HSE run on Ca6SeS5 (C2/m) finished: calculated least direct gap = 3.95 eV, calculated band gap with spin-orbit coupling = 3.25 eV, density = 2.81 g/cm³, energy above competing phases = 5 meV/atom
HSE run on AuAsS (Pca2_1) finished: calculated least direct gap = 1.18 eV